Task: estimate the rev-vdW-DF2 on r²SCAN+rVV10 geometries result for one Sc atom on free-standing monolayer 1H-WS2 with a vacancy of one W and three of its S neighbours (cut from the upper face) (remark: not checked against measurements; leaving the opening costs more).
Answer: permeation barrier through the sheet from the upper side, relative to the adsorption site where the atom lands 0.42 eV and energy barrier for penetration through the sheet from below, measured from the landing site 0.17 eV